DFT results

formula & space group & system & functional & result \\
\hline
MnCoP$_4$ & P2/m & at the lattice parameters of MnRuP$_4$ & r²SCAN & density of states within about 0.2 eV of the Fermi level 0.175 states/eV per atom; spin polarisation near the Fermi level -51.12 %; largest spin moment on one atom 0.821 μB \\
SrS$_4$ & C2/c & - & PBEsol & density of states within about 0.2 eV of the Fermi level 0.497 states/eV per atom; shear modulus (Hill average) 8.70 GPa; Young's modulus (Hill average) 23.93 GPa; Poisson's ratio (Hill average) 0.376; longitudinal speed of sound in a polycrystal 3.611 km/s; transverse speed of sound in a polycrystal 1.611 km/s \\
ScZr2N3 & P-3m1 & - & SOGGA & density of states within about 0.2 eV of the Fermi level 0.260 states/eV per atom \\
YTaC$_2$ & R$\bar{3}$m & - & PBEsol & density of states within about 0.2 eV of the Fermi level 0.171 states/eV per atom; mean Fermi velocity 5.166 10⁵ m/s; shear modulus (Hill average) 161.8 GPa; Young's modulus (Hill average) 391.6 GPa; elastic constant C11 433.7 GPa; elastic constant C12 105.8 GPa \\
Ti$_4$IrPt & P4/mmm & - & PBEsol & density of states within about 0.2 eV of the Fermi level 0.534 states/eV per atom; shear modulus (Hill average) 85.97 GPa; Young's modulus (Hill average) 223.5 GPa; elastic constant C11 277.4 GPa; elastic constant C12 146.4 GPa; elastic constant C13 147.2 GPa \\
AuCuCoSn & P3m1 & at 10 GPa & LDA & density of states within about 0.2 eV of the Fermi level 0.589 states/eV per atom; mean Fermi velocity 3.778 10⁵ m/s \\
Heusler MgNi$_2$In & Fm$\bar{3}$m & - & HSE06 & density of states within about 0.2 eV of the Fermi level 0.414 states/eV per atom; mean Fermi velocity 8.374 10⁵ m/s \\
Hf$_3$NbCN$_3$ & Amm2 & - & LDA & density of states within about 0.2 eV of the Fermi level 0.314 states/eV per atom \\